| Crystal | Space group | Theory | Remark | Formation energy from the elements [eV/atom] |
|---|---|---|---|---|
| SnCr$_{2}$Si$_{3}$ | C2, no. 5 | DFT (PBEsol) | - | -0.03 |
| SiGe$_{3}$ | I$\bar{4}$2d, no. 122 | DFT-LDA | doubtful: it includes the strain energy of another functional's geometry | 0.01 |